Computed values

Q: What does harmonic transition-state theory on r2SCAN+rVV10//rev-vdW-DF2 give for the reaction CH3CH* → CH2CH* + H* on Si-terminated C49-TiSi2(021) (axes a < c < b) (remark: the same calculation in rev-vdW-DF2 missed its lab check on barriers)?
A: The log10 of the forward rate coefficient in s⁻¹ at 200 °C is 7.3, the log10 of the forward rate coefficient in s⁻¹ at 300 °C is 8.2, the log10 of the forward rate coefficient in s⁻¹ at 400 °C is 8.9 and the log₁₀(k_−1/s⁻¹), reverse step, per site with θ = 1 for each reacting adsorbate, T = 300 °C is 5.8.

Q: What does DD-PBE0 on HSE06 geometries give for the (Mg$_\text{Si}$–B$_\text{Si}$) defect complex in α-quartz SiO$_{2}$ (space group P3$_{2}$21) (-2 charge state, S = 1/2, symmetry close to C1)?
A: The total spin population on the B atoms is -0.01 electrons, the total spin population on the Mg atoms is 0.00 electrons, the total spin population on the O atoms is 1.01 electrons and the total spin population on the Si atoms is 0.00 electrons.

Q: What does binary-encounter-Bethe (BEB) theory on Hartree-Fock orbitals with an ωB97M-V threshold give for gaseous SiH3Cl (name: chlorosilane) (remark: not checked against measurements)?
A: The energy of the electron-impact ionisation cross-section maximum is 66 eV.

Task: estimate the harmonic transition-state theory on rev-vdW-DF2 result for the reaction Ir(EtCp)(cod)* → Ir(cyclo[CCH2CH2CHCHCH2CH2CH])(EtCp)* + H* on Ir(111) precovered with 7.4 O per nm² (1.61 nm² cell, cod: 1,5-cyclooctadiene) (remark: this method missed its lab check on clean surfaces' barriers; any barrier to entering the layer is left out; may be too fast, as any rise to the separated fragments isn't counted).
Answer: log₁₀ of the reaction probability per gas-surface collision at 300 °C, without blocking by the layer -2.3

Task: estimate the HISS result for a-InGaZnO$_{4}$ containing one V_O (cooling rate = 3 K/ps) (realization no. 4 of the 168-atom cell) (remark: a learned potential made the glass; not checked against measurements).
Answer: migration energy for long-range transport measured from the global-minimum site, charge state +2 2.14 eV

Q: What does r2SCAN+rVV10 give for the etch step (*Si)GeHF2 + HF(g) + H2O(g) → *SiH + GeHF3(g) + H2O(g) (HF breaking the last Ge-Si back bond, with H2O as the proton's relay) on Si(111) surface with each topmost Si atom bonded to one H atom (supercell cross-section 1.15 nm²)?
A: The lower limit for the imaginary reaction-coordinate frequency of the activated complex is 977 cm⁻¹.

Q: What does HISS give for the (Zn$_\text{Ga}$–O$_\text{P}$) defect complex in zinc-blende GaP (N↑ − N↓ equivalent to 1 μB at q = -1 and 0 μB at q = -2) (remark: one charge is never the lowest (negative U); the pair isn't bound at some charges; one vibration describes it poorly; such barriers missed their lab check, and real ones can be far lower)?
A: The height of the crossing point above the initial-state minimum in the configuration coordinate diagram, electron capture at q = -1 is 0.11 eV.

Q: What does DD-RSH-CAM give for the point defect Zr$_\text{Hf}$ in baddeleyite-type HfO$_{2}$ (remark: less sure for a partly filled d or f shell; a charge may not be stable)?
A: The trap level E$_{t}$ − E$_{v}$ (-/2-) is 6.60 eV and the trap depth E$_{c}$ − E$_{t}$ (-/2-) is 0.18 eV.

Task: estimate the transition-state theory on HSE06-D3(BJ)//r2SCAN+rVV10 result for the reaction C4H11N* → C4H8 + H2N* + H* at a full inhibitor layer of butylamine (bound by BuNH2 → C4H11N*; 1.7 per nm²) on amorphous Si$_{3}$N$_{4}$ with 4.3 NH$_{2}$ and 4.3 NH per 100 Å² of surface (simulation cell cross-section 1.16 nm²) (remark: r2SCAN+rVV10 missed its lab check on layers' densities and losses; its edge-sharing tetrahedra may be unusually reactive; one patch of a glass that a learned potential made; other bonds change too; the slab has a lower form).
Answer: log10(k_−1/s⁻¹) for the reverse step at 250 °C -6.7, E$_{a}$ for desorption of the gaseous product (Arrhenius, 250 °C) 0.43 eV and log10 k$_{des}$ (k$_{des}$ in s⁻¹) for the gaseous product at 250 °C 12.0

Task: estimate the transition-state theory on rev-vdW-DF2//r2SCAN+rVV10 result for the reaction Al (adatom) + Si (top layer) → Al (top layer) + Si (adatom) (an adatom's exchange into the top layer) on clean Si(001)-(2×1) surface, ε$_{xx}$ = ε$_{yy}$ = +3.0% (periodic surface cell, 2.51 nm²) (remark: not checked against measurements; a bare dimer is flat rather than buckled in some state; its electronic state is in doubt; on this stretched face a flat dimer may be lower).
Answer: lg(k/s⁻¹) at 400 °C 6.7, lg(k/s⁻¹) at 600 °C 8.1, lg(k/s⁻¹) at 800 °C 9.0 and lg(k/s⁻¹) at 1000 °C 9.6

Q: What does r2SCAN+rVV10 give for the layered Ruddlesden-Popper perovskite Sr$_{2}$SnO$_{4}$ (SG P42/ncm, stress = 0, ideal RP axes a ≤ b) (remark: not checked against measurements)?
A: The mean interoctahedral B–X–B bond angle is 171.5 deg.

Task: estimate the HSE06 on r2SCAN+rVV10 geometries result for polar orthorhombic (Pca21) ZrO2 with Al on 3.12% of the cation sites, Sc on 3.12% of the cation sites and compensating vacancies on 1.56% of the O sites (stress-free, one quasi-random Zr30AlScO63 cell, uniform polarization reversal with the polar and spacer layers swapping roles) (remark: not checked against measurements).
Answer: ferroelectric switching energy barrier 35.1 meV per formula unit

Task: estimate the HSE06 hybrid DFT result for O-deficient, Zn-doped monoclinic HfO$_{2}$ (P21/c), 9.38% of cation sites holding Zn and 4.69% of O sites empty for charge neutrality (fully relaxed, single Hf$_{29}$Zn$_{3}$O$_{61}$ SQS) (remark: not checked against measurements).
Answer: mean electronic dielectric constant 4.16

Task: estimate the r2SCAN-D4/SMD//B3LYP-D4 with no outer waters result for the aqueous conversion of [Al(C3H5O3)(H2O)4]²⁺ (octahedral, singlet, ligand bound by 1 alcohol OH and 1 carboxyl O, protonated at coordinated alcohol O) to [Al(C3H5O3)(H2O)5]²⁺ (octahedral, singlet, ligand bound by 1 carboxyl O, protonated at alcohol O) (balanced by liquid water; ligand, in any protonation state: L-lactate) (remark: not checked against measurements).
Answer: standard Gibbs free energy change at 25 °C 15.8 kJ mol⁻¹

Q: What does B2GP-PLYP-D3(BJ)//ωB97X-D3(BJ) give for the gas-phase dissociative ionization e⁻ + SbH2(vinyl) → SbH(vinyl)⁺ + H + 2 e⁻ (remark: not checked against measurements)?
A: The 0 K thermochemical limit for the reaction is 10.35 eV.

Q: What does RPBE//rev-vdW-DF2 give for the reaction cyclo[CH(SiI3)CHCHCHCH]* → (Cp)* + SiI3* on Si-terminated NbSi2(10-12)?
A: The E$_{TS}$ relative to the gas-phase reactant is 0.98 eV.

Q: What does transition-state theory on rev-vdW-DF2//r2SCAN+rVV10 give for the reaction [C2F3O2]* + Hf(NMe2)4 → NMe2* + [C2F3O2]Hf(NMe2)3* (Hf(NMe2)4 = tetrakis(dimethylamido)hafnium) at a full inhibitor layer of CF3COOH (bound by CF3COOH → C2O2F3* + ½ H2; 6.3 per nm²), less one molecule per cell, on bare Ru(0001) surface (1.57 nm² supercell, gas pressure 10 Pa) (remark: not checked against measurements; from a constrained structure, not a true saddle; the adsorbed precursor is ionized, so this holds only at about one per cell; with estimated vibrations)?
A: The log10 of the first-order rate constant for reaction of the adsorbed species, in s⁻¹, at 250 °C is -9.2.

Q: What does transition-state theory on r2SCAN+rVV10 give for the reaction AsH3 → AsH2* + H* on amorphous Al2O3 with 7.2 OH per nm² (1.11 nm² cell, gas at 10 Pa) (remark: this method missed its lab check on sticking probabilities; one patch of a glass that a learned potential made; the slab has a lower form; with estimated vibrations)?
A: The log10 of the prefactor of the reaction from the adsorbed state in s⁻¹ at 250 °C is 12.6 and the log10 of the first-order rate constant for reaction of the adsorbed species, in s⁻¹, at 250 °C is -6.4.

Q: What does ωB97M-V//ωB97X-D3(BJ) give for the gas-phase dissociative ionization e⁻ + WCpH → WCp⁺ + H + 2 e⁻ (remark: not checked against measurements; a ground state's spin is unsure)?
A: The 0 K thermochemical limit for the reaction is 9.83 eV.

Task: estimate the harmonic transition-state theory on RPBE//rev-vdW-DF2 result for Al(CH$_{3}$)I* dissociation to AlI* + CH$_{3}$* on Al$_{3}$Ti(110)-Al.
Answer: log10 of the forward rate coefficient in s⁻¹ at 200 °C 7.5, log10 of the forward rate coefficient in s⁻¹ at 300 °C 8.3, log10 of the forward rate coefficient in s⁻¹ at 400 °C 8.9 and log₁₀(k_−1/s⁻¹), reverse step, per site with θ = 1 for each reacting adsorbate, T = 300 °C 11.2

Q: What does RPBE on rescaled PBEsol geometries give for the solute Mo on the (100) surface of Cu (space group Fm-3m) (unreconstructed, with the step along [011], on the vicinal (9 -1 1) surface with terraces 11.4 Å wide, one Mo per 7.6 Å of step) (remark: not checked against measurements; relaxed with another moment than this method's)?
A: The E$_{terrace}$ − E$_{step}$ (total energies at the most stable site of each kind, positive if the step is preferred) is 0.36 eV, the ΔE$_{step}$ per unit step length (Mo, terrace → step) is -46 meV/Å, the log₁₀ of the step/terrace Boltzmann population ratio per site at 25 °C (lowest-energy site of each, dilute limit) is 6.1, the log₁₀ of the step/terrace Boltzmann population ratio per site at 200 °C (lowest-energy site of each, dilute limit) is 3.9 and the log₁₀ of the step/terrace Boltzmann population ratio per site at 400 °C (lowest-energy site of each, dilute limit) is 2.7.

Task: estimate the scalar-relativistic r2SCAN result for the antimony–osmium neutral-atom pair in isolation (lowest-energy state found, ratio of the interatomic potential to the unscreened nuclear repulsion) (remark: not checked against measurements; lacks spin-orbit coupling, which matters here).
Answer: V(r)/[Z₁Z₂e²/(4πε₀r)] at a separation of 1.8 Å 0.000181, V(r)/[Z₁Z₂e²/(4πε₀r)] at a separation of 2 Å -1.6e-05 and V(r)/[Z₁Z₂e²/(4πε₀r)] at a separation of 2.2 Å -9.69e-05

Q: What does ωB97M-V//ωB97X-D3(BJ) give for the gas-phase ion-pair dissociation e⁻ + MoBr(CO) → Mo(CO)⁺ + Br⁻ + e⁻ (remark: not checked against measurements)?
A: The 0 K thermochemical limit for the reaction is 7.13 eV.

Task: estimate the optB88-vdW//r2SCAN+rVV10 result for the reaction MoCl5 → MoCl4* + Cl* at a full inhibitor layer of aniline (bound by aniline → C6H6N* + ½ H2; 2.6 per nm²), less one molecule per cell, on bare Mo(110) surface (simulation cell cross-section 1.54 nm²) (remark: not checked against measurements).
Answer: reaction energy from the separated reactants to the adsorbed products -5.77 eV

Task: estimate the HSE06 ΔSCF result for an O atom (bonded to 1 Si at 1.59 Å and 1 Hf at 1.95 Å with an angle of 122°; 1.0 Å into the amorphous HfO2 from the SiO2/HfO2 interface nearest the channel's lower face) in a stack of Al-doped HfO2/SiO2 on Si(001) (remark: atoms' shifts narrowly missed their lab check; one small model of the interface; includes this model's interface dipole).
Answer: O 1s binding energy minus its mean inside the amorphous SiO$_{2}$ on the top side of the channel -0.58 eV

Q: What does r2SCAN+rVV10 give for a shorted capacitor of tetragonal (P4mm) PbTiO3 (001) between Pt(001) electrodes (21 cation planes thick, ending in PbO, fcc Pt strained to fit the film, abrupt single-domain model, planes counted from the interface that the polarization points away from) (remark: not checked against measurements)?
A: The out-of-plane polar displacement of cations relative to anions in cation layer 19 is 0.46 Å, the out-of-plane polar displacement of cations relative to anions in cation layer 20 is 0.33 Å and the out-of-plane polar displacement of cations relative to anions in cation layer 21 is 0.48 Å.

Task: estimate the ωB97M-V/SMD//B3LYP-D4 result for the aqueous-phase scission of the Si-C linkage by HF with H$_{3}$O⁺ in the SiF$_{3}$-CH$_{3}$ cluster representing a low-κ organosilicate dielectric (associative mechanism, 3 additional explicit waters, preformed etchant complex at 1 mol/L) (remark: this method missed its lab check).
Answer: largest free energy barrier at 25 °C measured from the reactants or any preceding minimum 151.5 kJ mol⁻¹ and log10 of the Eyring rate constant per bond (s⁻¹) at 25 °C and 1 M preassociated etchant -13.7

Q: What does detailed balance with unit sticking on optB88-vdW//rev-vdW-DF2 give for NH$_{3}$ adsorbed on the Pt (111) facet (remark: the same calculation in rev-vdW-DF2 missed its lab check on binding energies)?
A: The log10 of the desorption rate constant in s⁻¹ at 200 °C is 4.1, the log10 of the desorption rate constant in s⁻¹ at 300 °C is 6.0 and the log10 of the desorption rate constant in s⁻¹ at 400 °C is 7.3.

Task: estimate the PBEsol ΔSCF on r2SCAN+rVV10 geometries result for a C atom (in C5H11O2; bonded to 4 C) of reacted tBuCOOH (turned into C5H11O2 (with H from the slab, on Si)) on (2×1)-reconstructed Si$_{0.5}$Ge$_{0.5}$(100) with each dimer atom capped by a single H (at a coverage of 0.82/nm²) (remark: not checked against measurements; one random arrangement of the alloy; other products may be lower).
Answer: core-level C 1s binding-energy shift (relative to C bonded to 4 C in gaseous tBuCOOH) -1.39 eV

Q: What does DD-RSH-CAM give for Ti on Ga's site in alpha-Ga2O3 (space group R-3c) (remark: a further charge may be stable; this method missed its lab check)?
A: The highest thermodynamically stable charge state is 1 e and the minimum stable charge state is 0.00 e.

Q: What does r2SCAN with spin–orbit coupling + Boltzmann transport with a constant mean free path give for Nb$_{2}$InC MAX phase (space group P6$_{3}$/mmc) (geometry optimized at the r²SCAN level) (remark: the same calculation in r2SCAN missed its lab check)?
A: The Hall carrier concentration n$_{H}$ at 295 K (from the magnitude of the mean R$_{H}$) is 8.65 ×10²² cm⁻³ and the Hall mobility at 295 K normalized to a 1 nm mean free path is 0.481 cm²/Vs.

Q: What does PBEsol (partly with r2SCAN force constants) + T-matrix give for the point defect B$_\text{Ge}$ in α-Ge (in the q = -1 charge state) (remark: not checked against measurements; from a small supercell, whose images affect the defect strongly; the host's gap nearly or wholly closes in this functional)?
A: The phonon-scattering resonance frequency f$_{res}$ is 3.5 THz.